Compound	System	Method	d(Ge–Cl) of the new bond in the product [angstrom]	d(Ge–H) of the new bond in the product [angstrom]
(100)-oriented germanium (2×1 surface, 1 OH + 1 H on each dimer, all OH on one side of the dimer row)	etch step (*Ge)2(*GeH)Ge(OH) + HCl(g) → (*Ge)2GeCl(OH) + *GeH2 (HCl breaking the Ge-Ge dimer bond), at the Ge that starts bonded to O at 1.80, Ge at 2.44, Ge at 2.45 and Ge at 2.51 Å, whose 2.51 Å bond breaks, 1.28 nm² cell	r²SCAN+rVV10	2.20	1.52